DFT results

crystal  symmetry  system  method  z − z$_{bulk}$ (z along the outward surface normal) [angstrom]  in-plane displacement from the bulk position [angstrom]  QTAIM atomic charge [e]  minimum Mo-Mo distance [angstrom]
Mo (molybdenum)  Im$\bar{3}$m  (110) facet, 15.6 Å slab model cleaved across an interlayer gap of 2.23 Å, relaxed with (1×1) periodicity, Mo atom nearest the vacuum  r2SCAN meta-GGA  -0.09  0.00  -0.06  2.646